Computed values

Q: What does r2SCAN give for an O vacancy with added H and F near the interface of orthorhombic Hf0.5Zr0.5O2(100) on amorphous SiO2 (0.7 Å from interface 1, on the orthorhombic Hf<sub>0.5</sub>Zr<sub>0.5</sub>O<sub>2</sub> side) (remark: one site in one model; a lower state of another sort isn't counted; not checked against measurements)?
A: The passivation reaction energy (negative if exothermic) exchanging atoms with H2 molecules and F2 molecules (Fermi level at mid-gap of orthorhombic Hf0.5Zr0.5O2) is -5.25 eV and the passivation reaction energy (negative if exothermic) from HF (Fermi level at mid-gap of orthorhombic Hf0.5Zr0.5O2) is -2.43 eV.